Simulation summary

rutile VO2 [P42/mnm] by TPSS (remark: doubtful: it includes the strain energy of another functional's geometry) => total energy relative to the CaF₂-type structure -270.4 meV per atom
t-HfO2 by MACE-MPA-0 (machine-learned potential) => total energy relative to the CaF₂-type structure -26.18 meV per atom